With r2SCAN meta-GGA, we obtain for TaCoGe in F-43m a net magnetic moment μ of 0.00 μ_B/atom.

Calculations on K$_{5}$LiO$_{2}$I$_{2}$ in Pbam, #55 with DFT (PBE) yield a net magnetic moment μ of 0.00 μ_B/atom.

With r2SCAN meta-GGA, we obtain for Na2CdO2 in Pna21 a net magnetic moment μ of 0.00 μ_B/atom.

Calculations on CsNa$_{2}$ in I4$_{1}$/amd, #141 with r2SCAN meta-GGA yield a net magnetic moment μ of 0.00 μ_B/atom.

With HSEsol, we obtain for Al2TeS2 in Cc a net magnetic moment μ of 0.00 μ_B/atom.

Calculations on CsVI3 in P63/mmc with r²SCAN+rVV10 yield a net magnetic moment μ of 0.00 μ_B/atom.

With r²SCAN+rVV10, we obtain for 1T-Li$_{2}$MnO$_{2}$ a net magnetic moment μ of 0.00 μ_B/atom.

With r2SCAN meta-GGA, we obtain for Pr$_{2}$Al$_{5}$Si in Amm2, #38 (remark: 4f moments left out) a net magnetic moment μ of 0.00 μ_B/atom.

With r²SCAN+rVV10, we obtain for NaSn$_{2}$P$_{2}$ in R-3m, #166 a net magnetic moment μ of 0.00 μ_B/atom.

Calculations on Tl$_{4}$SnSe$_{3}$ in I4/mcm, #140 with r²SCAN+rVV10 yield a net magnetic moment μ of 0.00 μ_B/atom.

With r2SCAN meta-GGA, we obtain for CaTiBi in P4/nmm a net magnetic moment μ of 0.00 μ_B/atom.

With r²SCAN+U, we obtain for FeSiO$_{4}$ in I-4, #82 a net magnetic moment μ of 0.00 μ_B/atom.